- AlFBr + Br channel of gas-phase AlFBr2 dissociation: ωB97M-V//ωB97X-D3(BJ) (remark: not checked against measurements) bond dissociation energy (BDE) at 0 K 4.21 eV
- am-InGaZnO4, O atom (bonded to 1 In, 1 Ga and 1 Zn; 3.01 Å from the defect) at interstitial H (charge -1; as H on metal; nearest metals Ga at 1.6 Å, Zn at 1.7 Å, In at 2.9 Å, Zn at 3.0 Å and Zn at 3.5 Å): HSE06 on r2SCAN geometries (remark: such values missed their lab check; a learned potential made the glass; usually not the lowest form at this charge; includes a lasting rearrangement of the glass) C_Q(¹⁷O) 5.40 MHz
- HfO2/SiO2 bilayer on (110) silicon, O atom (bonded to 2 Si at 1.62 to 1.65 Å with an angle of 138°; 3.3 Å from the defect's centre; 0.7 Å into the amorphous SiO2 from the Si/SiO2 interface at the channel's upper face) at a Si dangling bond (backed by three Si, a centre of the Pb family) (charge +1; 1.1 Å into the Si from the Si/SiO2 interface at the channel's upper face) in a stack: r2SCAN ΔSCF on HSE06 geometries (remark: atoms' shifts narrowly missed their lab check; one small model of the interface) O 1s XPS chemical shift from the mean line inside the amorphous SiO2 on the top face of the channel in the defect-free stack -0.12 eV
- SiHOC(CH3)(CHC(CH3)(O)) adsorbed on Si-terminated PtSi(011) (axes b < a < c): rev-vdW-DF2 net Bader charge of the adsorbate -0.78 e, ΔΦ (after minus before adsorption) at one adsorbate per 1.58 nm² -0.30 eV, highest adsorbate normal-mode frequency (harmonic approximation) 3059 cm-1
- Pca2₁ ZrO2, film orientation (001), biaxial strain -1%, switching mode uniform, path via Pbcm with O through the cation planes: DFT-LDA (remark: the same calculation in r2SCAN+rVV10 missed its lab check; real films switch at far lower fields) Ec (intrinsic, max. path slope, forward) 15.0 MV/cm, intrinsic switching field from the maximum slope of the energy path, backward 15.0 MV/cm
- the gas-phase dissociative electron attachment e⁻ + ReOCl3 → ReOCl2⁻ + Cl: r2SCAN-D4//ωB97X-D3(BJ) (remark: not checked against measurements) thermochemical reaction threshold ΔE(0 K) 1.61 eV
- 0.25 ML O(hcp)/Ru(0001) in the (2×2) phase, reaction MoO2Cl2 → MoO2Cl* + Cl* (dissociative adsorption), 1.01 nm² slab cell: r2SCAN+rVV10 (remark: the path was followed in a higher electronic state) zero-point vibrational energy (ZPVE) correction to the barrier height, measured from the adsorbed state -0.01 eV, ZPE correction to the adsorption energy of the unreacted adsorbed state -0.01 eV
- Mo(110), with half a layer of O in threefold hollows (2×1), surface Mo atom (bonded to 2 O and 10 Mo, and to Ru of the adsorbate; 1.1 Å below the adsorbate-free surface's top heavy atom) beside intact adsorbed (benzene)(1,3-cyclohexadiene)ruthenium, coverage 0.89 per nm²: RPBE ΔSCF on r2SCAN+rVV10 geometries (remark: its lab check passed, but had no case like this; partly dissociated, with a bond stretched by over 18%; at best metastable, as a reacted form is lower) Mo 3d5/2 BE (vs. EF, one-point calibration to experiment) 228.14 eV, ΔEB(Mo 3d5/2) relative to the substrate line 0.24 eV